* Rh in Fm-3m, Mn on Rh's site at the 1/2⟨110⟩ edge dislocation, Burgers vector 1/2⟨110⟩, line along ⟨112⟩, glide plane (111), one defect per 9.3 Å of line: PBEsol (remark: the same calculation in r2SCAN missed its lab check in other metals) binding energy to the dislocation (positive if they attract) 0.22 eV
* substitutional Ag at the Ir site 3.5 Å below the Si-terminated IrSi(011) surface, axis convention b < a < c: r2SCAN+rVV10 on rescaled rev-vdW-DF2 geometries (remark: the same calculation in rev-vdW-DF2 missed its lab check on pure metals) substitution energy (Ag taken from solid Ag, Ir returned to solid Ir) 1.50 eV
* a-InGaZnO (In:Ga:Zn = 1:2:1), Ga atom (bonded to 4 O at 1.82 to 1.87 Å) (the lower in coupling of 2 such), non-defective cell, melt-quench realization 3: r2SCAN with semicore states (remark: such values missed their lab check; a learned potential made the glass) quadrupole coupling C_Q of ⁷¹Ga -11.3 MHz
* rutile germania, N substituting for O (N_O), charge +2, spin 1/2, about C1 symmetry, nucleus: Ge with 6 O at 1.81 to 1.98 Å, 2.72 Å from the atom with the most spin: PBEsol on HSE06 geometries (remark: this charge is never the stable one; the isotropic part lacks core polarization) isotropic ⁷³Ge hyperfine coupling a -15.9 MHz, axial ⁷³Ge hyperfine coupling b (A∥ = a + 2b) -1.03 MHz
* otherwise H-covered Si(001)-2×1, band of the symmetric Si-H stretch of SiH3 bonded to Ge (one mode per cell) at the reacting site after the step SiH3Cl(g) → SiH3* + Cl* (at neighbouring atoms of two dimers in one row (bare Ge and bare Ge)), 2.4 nm² cell: PBEsol (remark: the product may have lower forms) mean length of the stretching bonds 1.499 Å
* gas-phase abstraction reaction of IrCl₃ with CH₃ to give IrCl₂ and CH₃Cl: transition-state theory with Eckart tunneling on ωB97M-V//ωB97X-D3(BJ) (remark: not checked against measurements; overstated, as the saddle lies below the reactants; strong spin-orbit coupling is left out) log10 of the rate constant in cm³ molecule⁻¹ s⁻¹ (100 °C, high-pressure limit) -13.6, log10 of the rate constant in cm³ molecule⁻¹ s⁻¹ (200 °C, high-pressure limit) -13.6, log10 of the rate constant in cm³ molecule⁻¹ s⁻¹ (300 °C, high-pressure limit) -13.6, log10 of the rate constant in cm³ molecule⁻¹ s⁻¹ (400 °C, high-pressure limit) -13.6
* gas-phase reaction Ga(iPr)3 + NH3 → Ga(iPr)2(NH2) + C3H8: transition-state theory on ωB97M(2)//PBE0-D3(BJ) (remark: not checked against measurements; the barrier from the reactants' complex may be much higher) log10 of the rate per molecule in s⁻¹ under 100 Pa of the co-reactant (200 °C) -4.8, log10 of the rate per molecule in s⁻¹ under 100 Pa of the co-reactant (300 °C) -3.5, log10 of the rate per molecule in s⁻¹ under 100 Pa of the co-reactant (400 °C) -2.6
* wurtzite-type AlN with magnesium substituted on 37.5% and molybdenum on 12.5% of the cation sites, cell and ions relaxed to zero stress, single Al₂₄Mg₁₈Mo₆N₄₈ SQS cell: r2SCAN+rVV10 (remark: not checked against measurements; an electronic state is unsure) lattice constant a 3.265 Å, lattice constant c 5.000 Å
* monoclinic HfO2 in P21/c, Al on Hf's site next to a vacancy of O, charge +2, spin 1/2, on the O site with 3 Hf at a mean 2.08 Å, about C1 symmetry, nucleus: Hf with 7 O at 2.03 to 2.26 Å, 4.32 Å from the atom with the most spin: HSE06 net spin on the atom (in its Voronoi cell) 0.003 electrons, net p spin on the atom (in its PAW sphere) 0.001 electrons, net d spin on the atom (in its PAW sphere) 0.002 electrons
* gas-phase dissociative electron attachment e⁻ + GaCl2(NHtBu) → GaCl(NHtBu)⁻ + Cl: B2GP-PLYP-D3(BJ)//ωB97X-D3(BJ) (remark: not checked against measurements) thermochemical threshold energy at 0 K 2.05 eV
* LiSrGe₂ in Pnma, r²SCAN meta-GGA geometry, axes labelled c, a, b from longest to shortest: PBEsol ballistic conductance per area (across the (001) plane) 0.121 ×10¹⁵ S/m², ballistic conductance per area (across the (100) plane) 0.292 ×10¹⁵ S/m², ballistic conductance per area (across the (010) plane) 0.310 ×10¹⁵ S/m², ballistic conductance per area (across the (110) plane) 0.293 ×10¹⁵ S/m², ballistic conductance per area (across the (101) plane) 0.254 ×10¹⁵ S/m², ballistic conductance per area (across the (011) plane) 0.293 ×10¹⁵ S/m²
* isolated system of one neutral potassium atom and one neutral iron atom, for the lowest state found, signed by the polarity of the iron end: scalar-relativistic r2SCAN dipole moment (0.2 Å apart) 1.53 D, dipole moment (0.25 Å apart) 1.36 D, dipole moment (0.3 Å apart) -3.80 D, dipole moment (0.35 Å apart) -3.28 D, dipole moment (0.4 Å apart) -3.24 D, dipole moment (0.45 Å apart) -3.17 D
* isolated Ta adatom on the bare TaC(100) surface: r2SCAN+rVV10 (remark: this method missed its lab check on metal adatoms) adsorption energy from the free atom (negative if bound) -5.163 eV
* elementary step SiCl₂* + * → SiCl* + Cl* on tetragonal WSi₂(112) with Si termination: optB88-vdW//rev-vdW-DF2 (remark: the same calculation in rev-vdW-DF2 missed its lab check) activation barrier from the adsorbed reactant 0.33 eV, energy of the transition state relative to the gas-phase reactant -1.85 eV
* bare wurtzite ZnO(10-10), ligand transfer O* + Hacnac → O-H* + acnac* (acnac = 4-iminopent-2-en-2-olate), which hands acnac to a top Zn atom (originally bonded to 3 O), 1.34 nm² cell: transition-state theory on rev-vdW-DF2//r2SCAN+rVV10 (remark: not checked against measurements) log10 of the rate constant of crossing the barrier in s⁻¹ (from the adsorbed state, 150 °C) 11.6, log10 of the rate constant of crossing the barrier in s⁻¹ (from the adsorbed state, 250 °C) 11.9, log10 of the rate constant of crossing the barrier in s⁻¹ (from the adsorbed state, 350 °C) 12.1
* gaseous trichloro(propyl)silane (Si(nPr)Cl3), C atom (bonded to 2 H and 2 C), free molecule: RPBE ΔSCF on r2SCAN+rVV10 geometries core-level C 1s binding energy (from the vacuum level, calibrated to one measured line) 290.94 eV, core-level C 1s binding-energy shift (relative to C bonded to 4 H in gaseous CH4) 0.10 eV